Calculations on LaH3 in Fm-3m, No. 225 (ε = +1% along [110], all other strain components zero) with PBE (remark: without LO-TO splitting) yield a top optical phonon of 939 cm-1. With LDA, we obtain for TaNiSi in F-43m (remark: without LO-TO splitting) a top optical phonon of 323 cm-1.